DFT results

r2SCAN+rVV10 run on SnC (P-3m1) (remark: the magnetic order is undecided) finished: magnetic moment per atom = 0.02 μ_B/atom
DFT-r2SCAN run on Ba3Cu2O5 (Cmcm) finished: maximum on-site magnetic moment = 0.48 Bohr magnetons, μ_0M_s = 0.00 T
r2SCAN+rVV10 run on Au5Ge2As3 (P21) finished: magnetic moment per atom = 0.00 μ_B/atom
DFT-r2SCAN run on SrIn2GeO6 (I41/acd) finished: cell volume per atom = 13.5 Å³/atom
DFT-r2SCAN run on Fe2Pd2Pt (I4/mmm) finished: magnetic moment per atom = 1.47 μ_B/atom
DFT-r2SCAN run on CuIr2O5 (Pc) finished: maximum on-site magnetic moment = 0.56 Bohr magnetons, μ_0M_s = 0.01 T, spin polarization ratio at the Fermi energy (absolute value) = 1 %, energetic preference for ferromagnetism over the lowest-lying alternative ordering = -56 meV per magnetic atom
DFT-r2SCAN run on Sc2CO (R-3m) finished: D_calc = 4.09 g/cm³, energy relative to competing phases = 20 meV/atom, cohesive energy (E_coh) = 6.75 eV per atom, DOS at the Fermi level = 0.02 per eV per atom
DFT-r2SCAN run on VMn3C (P4/mmm) finished: G = 93 GPa, Young's modulus = 223 GPa
DFT-r2SCAN run on Nb2BeB2 (P4/mbm) finished: formation energy per atom = -0.54 eV per atom
r2SCAN+U run on Fe3AlF12 (C2) finished: bulk modulus B0 = 63 GPa
B3LYP run on Ta3N3SeS2 (C2/m) finished: magnetic moment per atom = 0.00 μ_B/atom
DFT-r2SCAN run on Tl2WO6 (P2/c) finished: cell volume per atom = 13.4 Å³/atom
DFT-r2SCAN run on SrSc2O4 (Pnma) finished: bulk modulus B0 = 155 GPa
r2SCAN+DMFT at 600 K with a fixed double counting run on Mn9FeZnAl4B10 (Amm2), double counting: fixed, bands: r2scan, kelvin: 600 finished: magnetic-ion share of the DMFT DOS at the gap edge where that share is smaller (0 if gapless or if a wide band sets the gap) = 0.00 %
r2SCAN+U+rVV10 run on AuCrF7 (P-1) finished: D_calc = 5.33 g/cm³, energy relative to competing phases = 27 meV/atom
DFT-r2SCAN run on Y3Sc2Al3O12 (yttrium scandium aluminum garnet) (Ia-3d) finished: bulk modulus B0 = 171 GPa
DFT-r2SCAN run on Cu3Co4O7 (R3m) finished: D_calc = 6.40 g/cm³, energy relative to competing phases = 49 meV/atom, cohesive energy (E_coh) = 4.69 eV per atom
DFT-r2SCAN run on AgInS2 (P3m1) finished: G = 17 GPa, Young's modulus = 47 GPa
DFT-r2SCAN run on Nb5VS8 (Pmna) finished: magnetic moment per atom = 0.00 μ_B/atom
r2SCAN+rVV10 run on BaCaSi (P4/nmm) finished: magnetic moment per atom = 0.00 μ_B/atom
DFT-r2SCAN run on TiMo3C4 (R-3m) finished: G = 235 GPa, Young's modulus = 572 GPa
DFT-r2SCAN run on MoPO4 (Cmcm) finished: D_calc = 4.57 g/cm³, energy relative to competing phases = 19 meV/atom, cohesive energy (E_coh) = 5.53 eV per atom
DFT-r2SCAN run on Ra2BaWO6(311) surface (Fm-3m) finished: ionization energy = 3.87 eV
r2SCAN+rVV10 run on CuFe2SnC2O4F12 (C2/c), (10-2) surface finished: surface energy = 0.60 J m⁻²
DFT-r2SCAN run on Sr3Nb2CS4 (P312) finished: magnetic moment per atom = 0.00 μ_B/atom
DFT-r2SCAN run on K8Os3Nb5O24 (Pm-3m) (remark: the magnetic order is undecided) finished: magnetic moment per atom = 0.06 μ_B/atom
DFT-r2SCAN run on Sc3B4C (C2/m) (remark: the magnetic order is undecided) finished: magnetic moment per atom = 0.01 μ_B/atom
r2SCAN+rVV10 run on MgFeAlS4 (P3m1) finished: magnetic moment per atom = 0.00 μ_B/atom
the learned potential PET-MAD, at its own relaxed structure and not DFT's run on LaAlZrO5 (C2/c) finished: MLIP-relaxed volume = 13.45 Å³/atom, E_f (MLIP energies, MLIP-relaxed geometries) = -3.562 eV per atom, energy relative to competing phases from a machine-learning potential at its own optimized geometries = 112 meV/atom
DFT-r2SCAN run on NiPd5Hg4 (P4/m) finished: cell volume per atom = 16.6 Å³/atom
classical Monte Carlo in a field (on HSE06's couplings and r2SCAN+U's moments) run on VOF (Pmn21) finished: maximum volumetric magnetic entropy change for a field change of 5 T = 52 mJ/(cm³ K), maximum magnetocaloric entropy change per unit mass at 5 T = 12.1 J/(kg K)
DD-r2SCANH with spin-orbit coupling run on Rb4NaGeO3(NH)(NH2) (P-1) finished: difference between the lowest direct and fundamental band gaps (E_dir − Eg) in DD-r2SCANH = 0.03 eV